Calculated properties

According to r²SCAN+D3(BJ), neutral Vac_O (site 3 of 3) in La₂HfO₅ in C2/c (48-atom simulation cell, with respect to the elemental phases) (remark: doubtful: the cell isn't fully relaxed) has an energy of formation of 6.88 eV.